HSE06 hybrid DFT run on monoclinic HfO₂ (P2₁/c), pair made of a H interstitial and a H interstitial, net magnetization 0 μB (q = 0), 1 μB (q = -1) (remark: one charge is never the lowest (negative U); such energies were too low in their lab check) finished: vertical photoionisation energy for electron release from charge state -1 = 1.70 eV